Computed values

r²SCAN gives FeAsS [P21/c, monoclinic] (remark: doubtful) a me* of 2.68 mₑ.

RPBE predicts that ordered Ge0.5Sn0.5O2 [P-421m, tetragonal] has a me* of 0.20 mₑ.

PBE+D3(BJ) predicts that ordered WS1.5Te0.5 [P-3m1, trigonal] (P3m1 ordering, 5% unlike pairs) (remark: doubtful: the gap is so narrow that the bands may be inverted) has a me* of 0.88 mₑ.

PBEsol gives γ-Mg2SiO4 (strained +5.4% in shear between [001] and [110]) a me* of 0.38 mₑ.

rev-vdW-DF2 gives ordered Ge0.25Si0.75O2 [P-4m2, tetragonal] (pressurized to 3 GPa) a me* of 0.85 mₑ.

PBE predicts that ordered HTa0.5Nb0.5O3 [R3, rhombohedral] has a me* of 0.72 mₑ.

mBJ gives Ga2Al2SiO8 [Cm, monoclinic] (+1.5% equibiaxial strain in (001), other strain components zero) a me* of 0.43 mₑ.

PBE predicts that ordered Cd0.5Zn0.5F2 [I41/a, tetragonal] has a me* of 0.40 mₑ.

PBE gives Co2ZrWO8 [Amm2, orthorhombic] (remark: not the ground state; doubtful: the gap is so narrow that the bands may be inverted) a me* of 1.65 mₑ.

PBEsol predicts that CdZn5SeTe5 [P3m1, trigonal] (+2.4% equibiaxial strain in (11-20), other strain components zero) (remark: doubtful: the gap is so narrow that the bands may be inverted) has a me* of 0.07 mₑ.

BLYP+U gives Y2SnSiO7 [Cm] a me* of 0.55 mₑ.

PBEsol predicts that kotoite (Mg3B2O6) has a me* of 0.44 mₑ.

r²SCAN gives BaSnHf2O6 [P4/mmm, tetragonal] a me* of 0.82 mₑ.

PBEsol predicts that ordered SnZr0.5Ti0.5O3 [Pmm2, orthorhombic] (uniaxial [010] strain of -1.5%) has a me* of 0.32 mₑ.

LDA+U predicts that Na2FeO3 [Cmc21, orthorhombic] (remark: doubtful) has a me* of 9.30 mₑ.

PBE predicts that TiSiC2 [P63mc, hexagonal] (+0.8% (11-20) biaxial strain) (remark: doubtful: the k-points may have missed a band edge, or a crossing of bands) has a me* of 0.72 mₑ.